DFT results

r2SCAN+rVV10 run on Rb5YO4 in Pmmn finished: energy spacing of the two uppermost valence bands = 0.00 eV